Calculated properties

Formula; Space group; Case; Theory; Density of electronic states g(E) within roughly 0.4 eV on either side of the Fermi level [states/eV per atom]; Spin polarization P close to the Fermi level [%]; Total magnetic moment per cell [μ_B]; Largest single-site spin moment (m_max) [μ_B]
Fe14CoPt; No. 221; neutral cobalt on the iron site (site 1 of 3), 32-atom cell; PBEsol; 0.816; 6.05; 72.87; 2.597